First-principles data

- amorphous InGaZnO4 of low density (5.53 g/cm³), O atom (bonded to 2 In, 1 Ga and 1 Zn at 1.81 to 2.37 Å), defect-free, quenched sample 8: r2SCAN with semicore states (remark: such values missed their lab check; a learned potential made the glass) NQCC C_Q for ¹⁷O 2.64 MHz